r²SCAN gives MoCaSr2N4 (Pmn21, No. 31) an optical dielectric constant of 4.87, an ε_ionic of 6.07, an optical index n of 2.21, a birefringence δ of 0.042, a reflectivity below the band gap of 0.142 and an optical polarizability of 19.8 Å³ per formula unit. r2SCAN+rVV10 predicts that PtBa3S2 (Immm, No. 71) (absolute temperature 300 K) has a phonon frequency below which 50% of the heat is carried for a grain size of 100 nm of 48 cm-1 and a phonon frequency below which 90% of the heat is carried for a grain size of 100 nm of 102 cm-1. r²SCAN predicts that ZnS2 (Pa-3) (at 300 K) has a lattice thermal conductivity κL of 2.8 W m-1 K-1, an isotopically pure lattice thermal conductivity of 2.8 W m-1 K-1, a lattice thermal conductivity at a grain size of 100 nm of 1.8 W m-1 K-1, a thermal diffusivity due to phonons of 1.3 mm²/s, a volumetric heat capacity at constant volume of 2.13 MJ/(m³ K) and an anharmonic linewidth/frequency (heat-capacity-weighted, %) of 5.6. r²SCAN predicts that Cr2Y2C3 (C2/m, No. 12) (remark: without LO-TO splitting) has a highest phonon wavenumber at q = 0 (without LO–TO splitting) of 653 cm-1. r2SCAN+rVV10 predicts that In3GaSb4 (I-42m) (remark: may be too low, without LO-TO splitting) has a maximum phonon frequency of 211 cm-1. PBEsol+U predicts that V2CaSrO6 (Pmc21, No. 26) (remark: signs depend on the cell's orientation) has a piezoelectric stress coefficient e15 of -0.10 C/m2, a piezoelectric stress coefficient e24 of -0.55 C/m2, a piezoelectric stress coefficient e31 of 0.39 C/m2, a piezoelectric stress coefficient e32 of 0.24 C/m2 and a piezoelectric stress coefficient e33 of 1.25 C/m2. r²SCAN predicts that MgTiRhGa (F-43m) (remark: signs depend on the cell's orientation) has a bare electronic contribution to r41 of -0.25 pm/V. PBEsol predicts that In8Ag4Eu (I4/mmm, No. 139) has an electron-phonon resistivity at 300 K of 26.0 μΩ-cm. r2SCAN+U gives CrScO3 (Pnma, No. 62) (absolute temperature 600 K) a lattice thermal conductivity κL of 3.3 W m-1 K-1, an isotopically pure lattice thermal conductivity of 3.3 W m-1 K-1, a lattice thermal conductivity at a grain size of 100 nm of 2.9 W m-1 K-1, a thermal diffusivity due to phonons of 0.86 mm²/s, a volumetric heat capacity at constant volume of 3.82 MJ/(m³ K) and an anharmonic linewidth/frequency (heat-capacity-weighted, %) of 5.0. r²SCAN predicts that RuLaSr2O6 (P21/c, No. 14) (absolute temperature 300 K) has an intragranular κ_lat along the a axis (grain size 100 nm) of 1.7 W m-1 K-1, a κL along b in a single 100 nm grain of 1.6 W m-1 K-1 and a κL along c in a single 100 nm grain of 1.6 W m-1 K-1. Measurements on Al2CaSi2O8 (P-1) find a formation enthalpy of -4243 kJ/mol (anorthite, 298.15 K). r²SCAN predicts that anorthite (Al2CaSi2O8) (P-1, No. 2) has a heat of formation of -3.24 eV/atom. r2SCAN+rVV10 gives MoWS4 (P-6m2, No. 187) (absolute temperature 600 K) an a-axis phonon thermal conductivity κph of 69 W m-1 K-1, a b-axis lattice thermal conductivity of 69 W m-1 K-1 and a c-axis lattice thermal conductivity of 0.84 W m-1 K-1. r²SCAN gives Sr4RhO6 (R-3c) an average phonon frequency of the Sr atoms of 143 cm-1, an average phonon frequency of the Rh atoms of 248 cm-1 and an average phonon frequency of the O atoms of 363 cm-1. r²SCAN predicts that Al2Y4O9 (P21/c, No. 14) (absolute temperature 300 K) has an intragranular κ_lat along the a axis (grain size 100 nm) of 2.0 W m-1 K-1, a κL along b in a single 100 nm grain of 1.9 W m-1 K-1 and a κL along c in a single 100 nm grain of 1.5 W m-1 K-1. r²SCAN gives AgBO2 (C2/m, No. 12) a position of the strongest infrared absorption band of 840 cm-1, an IIR of the strongest band of 1360 km/mol, an infrared intensity sum of 2627 km/mol and a highest polar LO phonon frequency of 1154 cm-1. r²SCAN gives RuSbO4 (I41md, No. 109) a maximum phonon frequency of 747 cm-1, a mean vibrational frequency of 399 cm-1, a Debye temp. (from avg. phonon frequency) of 765 K, a maximum phonon gap of 116 cm-1, an E_ZPE of 74.2 meV per atom and a specific heat at constant volume at 298 K of 0.379 kJ/(kg K).